First-principles data

Compound	Functional	Remark	Optical dielectric constant of the film along the surface normal
film of CaF2(110) [Fm-3m] on Ta(110) [Im-3m]	r²SCAN+rVV10	this method missed its lab check	2.21
film of Ta2O5(100) [C2/c] on ML MoS2	r²SCAN+rVV10	carriers leaked into the film; this method missed its lab check	5.12
film of BN(0001) [P6_3/mmc] on Ni(111) [Fm-3m]	r²SCAN+rVV10	this method missed its lab check	2.74
film of Al2O3(100) [C2/m] on TiAl(001) [P4/mmm]	r²SCAN+rVV10	carriers leaked into the film; this method missed its lab check	3.02
film of TeO2(101) [P4_12_12] on Ag(111) [Fm-3m]	r²SCAN+rVV10	this method missed its lab check	5.26
film of LaYO3(100) [Pnma] on Fe(100) [Im-3m]	r²SCAN+rVV10	this method missed its lab check	4.32
film of ZrSiO4(110) [I4_1/amd] on MoN(11-20) [P6_3mc]	r²SCAN+rVV10	this method missed its lab check	3.83
film of Ta2O5(100) [C2/c] on WC(11-20) [P-6m2]	r²SCAN+rVV10	this method missed its lab check	5.12
film of TiO2(101) [P4_2/mnm] on MoO2(100) [P4_2/mnm], which rearranged	r²SCAN+rVV10	carriers leaked into the film; this method missed its lab check	7.41
P4/nmm LaOF(101) on monolayer InSe	r²SCAN+rVV10	this method missed its lab check	3.41
Pnma SrZrO3(101) on Fm-3m Pd(100)	r²SCAN+rVV10	this method missed its lab check	4.28
film of La2Hf2O7(110) [Fd-3m] on NiSi2(110) [Fm-3m]	r²SCAN+rVV10	this method missed its lab check	4.34
film of LaOF(001) [P4/nmm] on NbN(100) [Fm-3m]	r²SCAN+rVV10	this method missed its lab check	3.15
film of BN(110) [F-43m] on ML HfS2	r²SCAN+rVV10	this method missed its lab check	4.47
film of LaAlO3(110) [Pm-3m] (distorted by relaxation) on Cu(111) [Fm-3m]	r²SCAN+rVV10	this method missed its lab check	4.47
film of BeO(10-10) [P6_3mc] on IrO2(101) [P4_2/mnm]	r²SCAN+rVV10	this method missed its lab check	2.95
film of HfO2(001) [Pbca] on Ni(100) [Fm-3m]	r²SCAN+rVV10	this method missed its lab check	4.77
film of MgF2(101) [P4_2/mnm] on MoO2(100) [P4_2/mnm]	r²SCAN+rVV10	this method missed its lab check	1.98
Pnma YF3(111) on Im-3m Ta(110)	r²SCAN+rVV10	this method missed its lab check	2.57
P4/nmm LaOCl(001) on Im-3m Fe(100)	r²SCAN+rVV10	this method missed its lab check	3.95
film of HfO2(010) [Pbca] on Ru(10-11) [P6_3/mmc]	r²SCAN+rVV10	this method missed its lab check	4.88
Fm-3m CaF2(110) on Im-3m W(110)	r²SCAN+rVV10	this method missed its lab check	2.21
film of YF3(101) [Pnma] on Fe(110) [Im-3m]	r²SCAN+rVV10	this method missed its lab check	2.56
P4/nmm LaOF(001) on Fm-3m Cu(100)	r²SCAN+rVV10	this method missed its lab check	3.15
film of HfO2(100) [P4_2/nmc] (distorted by relaxation) on ML InSe	r²SCAN+rVV10	this method missed its lab check	4.88
film of ZrO2(110) [P2_1/c] on Ir(100) [Fm-3m]	r²SCAN+rVV10	this method missed its lab check	5.00
P63/m Si3N4(0001) on Im-3m Mo(111)	r²SCAN+rVV10	this method missed its lab check	4.10
film of TiO2(101) [P4_2/mnm] on Pt(111) [Fm-3m], which rearranged	r²SCAN+rVV10	this method missed its lab check	7.45
film of Nb2O5(100) [C2/c] on WN(0001) [P-6m2]	r²SCAN+rVV10	this method missed its lab check	5.79
film of HfZrO4(102) [P2_1] on Ti(0001) [P6_3/mmc], which rearranged	r²SCAN+rVV10	this method missed its lab check	4.87
Fm-3m CaF2(111) on monolayer GaSe	r²SCAN+rVV10	this method missed its lab check	2.21
R-3c AlF3(01-12) on Fm-3m TiC(100)	r²SCAN+rVV10	this method missed its lab check	1.98